First-principles data

α-quartz SiO2 in P3221, vacancy of O next to a vacancy of Si, net spin 1 μB at charge -1 and 0 μB at charge -2 | r2SCAN (remark: it has rearranged away from the named sites; from an extrapolated curve; such barriers missed their lab check, and real ones can be far lower) | hole capture barrier Eb (classical, CCD, initial charge state q = -2) 1.81 eV
AlMe3 adsorbed on Ru(0001), with a quarter layer of O in hcp hollows (2×2), coverage 0.99 per nm², reacted: split into AlC2H6 (on O and Ru) and CH3 (on Ru), 1 Al-C bond opened | vdW-DF2 (remark: not checked against measurements; counts from the monomer, though the vapour can be largely dimers; other products may be lower) | reaction energy for chemisorption from the gas, with reaction at the surface (negative = exothermic) -1.10 eV
gas-phase reaction Hf(CH3)2Cp2 + B(OH)(OSiH3)2 → Hf(OB(OSiH3)2)(CH3)Cp2 + CH4, second reactant: a molecular model of boron's hydroxyl; surface modeled: silica | transition-state theory with Eckart tunneling on r²SCAN-D4//ωB97X-D3(BJ) (remark: not checked against measurements) | base-10 logarithm of the limiting high-pressure rate constant k∞ in cm³ molecule⁻¹ s⁻¹ at 100 °C -19.8 | base-10 logarithm of the limiting high-pressure rate constant k∞ in cm³ molecule⁻¹ s⁻¹ at 200 °C -19.4 | base-10 logarithm of the limiting high-pressure rate constant k∞ in cm³ molecule⁻¹ s⁻¹ at 300 °C -19.0 | base-10 logarithm of the limiting high-pressure rate constant k∞ in cm³ molecule⁻¹ s⁻¹ at 400 °C -18.8
excess Cu atom in non-crystalline Ru₅₀Zr₅₀, relaxed from the largest voids, mean over sites | PBEsol on r²SCAN geometries (remark: the same calculation in r2SCAN missed its lab check; a learned potential made the glass; single hops understate the barrier to diffusion) | lowest single-hop migration barrier 0.66 eV
β-Si3N4(0001) with 6.0 NH2 and 6.0 NH per nm², band of the N-H stretch of hydrogen-bonded NH2 bonded to Si (one mode per cell) at the reacting site after the step N-H* + Hf(NMe2)4 → N-Hf(NMe2)3* + HNMe2, 1.5 nm² cell | rev-vdW-DF2 (remark: such values missed their lab check in r2SCAN+rVV10; the product may have lower forms) | vibrational frequency in the harmonic approximation 3267 cm^-1
polar orthorhombic (Pca21) ZrO2 with Si on 3.12% of the cation sites and uncompensated vacancies on 3.12% of the O sites, stress-free, one quasi-random Zr31SiO62 cell, uniform polarization reversal through the tetragonal structure | HSE06 on r²SCAN+rVV10 geometries (remark: not checked against measurements) | switching barrier Eb 20.8 meV per formula unit
the gas-phase addition Mo((CH3)3CN)2(N(CH3)2)2 + H2 → MoH((CH3)3CNH)((CH3)3CN)(N(CH3)2)2 | transition-state theory with Eckart tunneling on ωB97M-V//ωB97X-D3(BJ) (remark: not checked against measurements; may be far slower at low pressure) | log10 of the ratio of reaction rate to collision rate at 100 °C in the high-pressure limit -26.5 | log10 of the ratio of reaction rate to collision rate at 200 °C in the high-pressure limit -22.1 | log10 of the ratio of reaction rate to collision rate at 300 °C in the high-pressure limit -19.1 | log10 of the ratio of reaction rate to collision rate at 400 °C in the high-pressure limit -16.9
exit-channel complex of the gas-phase RhCl₃ + Si₂H₆ → Rh(SiH₃)Cl₂ + SiH₃Cl silylation, singlet | ωB97M-V//ωB97X-D3(BJ) (remark: not checked against measurements; a ground state's spin is unsure) | ΔH_298 with respect to the isolated reactants -298.9 kJ mol⁻¹
gas-phase reaction Cd(OEt)2 → Cd(OEt) + OEt | ωB97M(2)//PBE0-D3(BJ) (remark: not checked against measurements) | bond dissociation enthalpy, ΔH_298 283.2 kJ mol⁻¹
underdense amorphous InGaZnO₄ of density 5.24 g/cm³, Zn atom (bonded to 5 O; 3.82 Å from the defect) at an O vacancy holding one H (charge -1; as H on metal; the missing O was bonded to 2 In and 1 Ga; nearest metals In at 1.6 Å, In at 2.0 Å, In at 2.9 Å, In at 3.5 Å and Ga at 3.5 Å) | HSE06 on r²SCAN geometries (remark: such values missed their lab check; a learned potential made the glass; metals trap two of the electrons, and in HSE06 such forms are almost never as stable as charge +1) | ⁶⁷Zn quadrupolar coupling constant C_Q 8.9 MHz
HfSiO₄ with an amorphous structure, reaction Si-O + H2O → Si-OH + H-O of one molecule with one Si-O bond, at one 1.65 Å bond picked for a low transition state, with the attacked Si bonded to 4 O, and the leaving O to 1 Si and 2 Hf at angles of 102° and 127° to the bond, at the transition state | r²SCAN+rVV10 (remark: a learned potential made the glass; other bonds change too; the highest of 2 saddles; the attacked bond doesn't fully break; a higher saddle may lie on the way) | internuclear distance r between the attacked silicon and the leaving oxygen 1.76 Å | Si–O distance (attacked atom to the molecule's O) 2.37 Å | O–H distance (O from the molecule, H the transferred atom) 2.29 Å | O···H distance (leaving atom to transferred atom) 1.01 Å
gas-phase dissociation AlCl3(NHMe2) → AlCl2(NHMe2) + Cl | PBE0-D3(BJ)//ωB97X-D3(BJ) (remark: not checked against measurements) | bond dissociation energy (BDE) at 0 K 5.26 eV
amorphous In-Zn-O with In:Zn = 1:5, O atom (bonded to 4 Zn at 1.93 to 2.01 Å), defect-free, quenched sample 1 | r²SCAN with semicore states (remark: such values missed their lab check; a learned potential made the glass) | ¹⁷O quadrupole coupling constant (C_Q) -1.58 MHz
orthorhombic Y₃Zn₁₁ in Immm, r2SCAN structure, axes a < b < c | PBEsol | vF (Fermi-surface average) 5.35 ×10⁵ m/s
cubic niobium nitride in Fm3̄m, in shear on (111) along [11-2], other stresses relaxed | PBEsol (remark: the same calculation in r2SCAN missed its lab check; in r2SCAN the structure is unstable, or nearly so, even before it's strained; earlier instabilities weren't tested) | ideal shear strength (first maximum of the true stress) 12.7 GPa
hydrogen transfer from adsorbed BHN(C(CH₃)(NCH₃))(CH₃) to the Rh(111) surface leaving adsorbed BN(C(CH₃)(NCH₃))(CH₃) | harmonic transition-state theory on r²SCAN+rVV10//rev-vdW-DF2 (remark: the same calculation in rev-vdW-DF2 missed its lab check on barriers; the slab's lower magnetic state isn't used) | log10 of the forward rate constant in s⁻¹ at 200 °C 12.8 | log10 of the forward rate constant in s⁻¹ at 300 °C 13.0 | log10 of the forward rate constant in s⁻¹ at 400 °C 13.1 | log10 of the reverse reaction rate per site in s⁻¹ at unit coverages and 300 °C 7.9
gas-phase dissociative ionization e⁻ + SiMe3F → SiMe3 + F⁺ + 2 e⁻ | ωB97M-V//ωB97X-D3(BJ) (remark: not checked against measurements) | 0 K thermochemical limit for the reaction 24.36 eV
gallium nitride, W interstitial defect (Wᵢ), net spin 0 μB at charge +4 and 1 μB at charge +3, in a metastable form at charge +4 | r2SCAN (remark: such barriers missed their lab check, and real ones can be far lower) | Marcus barrier for electron capture in charge state +4 0.80 eV | hole capture barrier Eb (classical, CCD, initial charge state q = +3) 0.03 eV | Marcus barrier for hole capture in charge state +3 0.03 eV
bare Cu(111), (cyclopentadienyl)tris(dimethylamido)hafnium adsorbed on a full inhibitor layer of butanethiol (bound by BuSH → C4H9S* + ½ H2; 6.1 per nm²), less one molecule per cell,, 1.48 nm² cell, gas at 10 Pa | transition-state theory on r²SCAN+rVV10 (remark: not checked against measurements; with estimated vibrations) | log10 of the equilibrium fractional coverage by the intact molecule at 250 °C, ignoring reactions -8.7
hydroxylated monoclinic ZrO₂(1̄11) surface with a bridging OH density of 4.5 nm⁻², reaction O-H* + AlMe2Cl → O-AlMeCl* + CH4 (first ligand exchange), 1.33 nm² cell | RPBE//r²SCAN+rVV10 (remark: r2SCAN+rVV10 missed its lab check on barriers; a lower path may exist) | activation energy with respect to the adsorbed reactant 0.58 eV | energy of the transition state above the separated reactants -0.37 eV | energy barrier of the reverse surface reaction, from adsorbed products 2.03 eV
the reaction Ir(CH3C(O)CC(CH3)O)* → Ir* + CH3C(O)CC(CH3)O* on Ir(111) | rev-vdW-DF2 (remark: this method puts whole depositions too far uphill) | energy change of the surface reaction, each species adsorbed on its own 0.32 eV
clean (110) surface of molybdenum, H2O adsorbed on a full inhibitor layer of trimethoxy(propyl)silane (bound by Si(nPr)(OMe)3 → SiC5H13O2* + CH2O* + ½ H2; 2.0 per nm²), 1.54 nm² cell | transition-state theory on r²SCAN+rVV10 (remark: this method missed its lab check on layers' densities and losses) | Arrhenius E_des for intact molecular desorption at 250 °C 0.51 eV | log10 of the prefactor of molecular desorption in s⁻¹ at 250 °C 16.5 | log10 of the rate constant for non-dissociative desorption in s⁻¹ at 150 °C 10.4 | log10 of the rate constant for non-dissociative desorption in s⁻¹ at 250 °C 11.6 | log10 of the rate constant for non-dissociative desorption in s⁻¹ at 350 °C 12.4 | log10 of the rate constant for non-dissociative desorption in s⁻¹ at 450 °C 12.9
Al(C₂H₅)Cl(a) → Al(C₂H₅)(a) + Cl(a) on RhAl(110)-Al/Rh | r²SCAN+rVV10//rev-vdW-DF2 (remark: the same calculation in rev-vdW-DF2 missed its lab check) | activation energy from the adsorbed reactant 0.04 eV
regular Ga-O bond near the interface of amorphous Al2O3 on β-Ga2O3(-201), 1.8 Å into the β-Ga2O3 from interface 1, total charge 0, reaction: Ga-O + H2 → Ga-H + H-O | RPBE (remark: one path at one site in one model; an end point may not be fully relaxed; the products have a lower arrangement; not checked against measurements) | final-state energy relative to the isolated neutral site and gas-phase H₂ 3.66 eV
Y₂Si₂O₇ with an amorphous structure, reaction Si-O + H2O → Si-OH + H-O of one molecule with one Si-O bond, at one 1.66 Å bond picked as typical, with the attacked Si bonded to 4 O, and the leaving O to 1 Si and 2 Y at angles of 99° and 126° to the bond | transition-state theory on r²SCAN+rVV10 (remark: not checked against measurements; a learned potential made the glass; other bonds change too; includes the molecule's move from another atom, where it may react more easily; rough, as the saddle's unstable mode wasn't resolved; a higher saddle may lie on the way; no tunnelling or back reaction) | lg A at 25 °C (prefactor A in s⁻¹, incl. ZPVE contribution) 12.6 | lg A at 400 °C (prefactor A in s⁻¹, incl. ZPVE contribution) 13.0 | lg A at 900 °C (prefactor A in s⁻¹, incl. ZPVE contribution) 13.1
amorphous Ta₂O₅ with 4.7 OH/nm², reaction O-H* + Ru(EtCp)2 → O-Ru(EtCp)* + EtCpH (Ru(EtCp)2 = bis(ethylcyclopentadienyl)ruthenium) at a full inhibitor layer of aniline (bound by aniline + OH* → C6H6N* + H2O; 3.9 per nm²), less one molecule per cell,, 1.27 nm² cell | rev-vdW-DF2//r²SCAN+rVV10 (remark: not checked against measurements; one patch of a glass that a learned potential made; the slab has a lower form) | reaction energy with the products still adsorbed, referenced to the separated reactants 0.40 eV | E(separated products) − E(separated reactants) 2.12 eV
S substituting for Mo at the coincidence interface of tetragonal MoSi2(110) with β-Si3N4(0001), substituting on the most open Mo site, one solute atom per 0.53 nm², matched at 3:1 surface cells, rotated by 29.9°, Si3N4 strained by 3.1% and 2.8% | r2SCAN (remark: not checked against measurements; an idealized interface, with no sites tried inside the Si3N4) | E_seg relative to a substitutional site in bulk MoSi₂ (negative if bound) -5.05 eV
amorphous SiO2 on β-Ga2O3(-201), O atom (bonded to 1 Si at 1.66 Å and 3 Ga at 2.05 to 2.21 Å; 1.3 Å into the β-Ga2O3 from the interface) in a stack | HSE06 (remark: one small model of the interface) | O IAO charge (ground state) -0.80 e
Ti-site co-substituted BaTiO₃ perovskite (1 Al + 1 Ta, 8-f.u. cell), lowest arrangement found, stress-free, space group Cm | r²SCAN+rVV10 (remark: not checked against measurements) | mean bond distance around Al 2.000 Å | minimum Al bond distance d_min 1.987 Å | effective coordination number of Al 6 | largest Al displacement magnitude u_max from ideal positions 0.04 Å | largest O displacement magnitude u_max from ideal positions 0.05 Å
gas-phase dissociation SiH2(OMe)⁻ → SiH(OMe) + H⁻ | ωB97M-V//ωB97X-D3(BJ) (remark: not checked against measurements) | 0 K dissociation energy 2.79 eV
(0001) surface of LaF₃, reaction La(C2H5)* + 2 F* → La vacancy + LaF2(C2H5)(g) at a top La atom (originally bonded to 9 F), 1.33 nm² cell | ωB97M-V//r²SCAN+rVV10 (remark: not checked against measurements) | energy cost of releasing the etch product from the surface into the gas phase 6.32 eV
hydrogenated amorphous silicon carbon nitride (SiCN:H) with 39 at.% H (model composition Si₃₆N₂₂C₂₈H₅₄), reaction Si-H + NH3 → Si-NH2 + H2 of one molecule with one Si-H bond, at one 1.5 Å bond picked for a low transition state, with the attacked Si bonded to 2 H, 1 N and 1 C, and the leaving H to 1 Si, at the transition state | r²SCAN+rVV10 (remark: the glass is a bond-switching model; the highest of 2 saddles) | imaginary normal-mode frequency with the remainder of the glass matrix immobilized 155 cm^-1 | internuclear distance r between the attacked silicon and the leaving hydrogen 2.15 Å | Si–N distance (attacked atom to the molecule's N) 1.90 Å | N–H distance (N from the molecule, H the transferred atom) 1.02 Å | H···H separation (leaving atom to transferred atom) 2.33 Å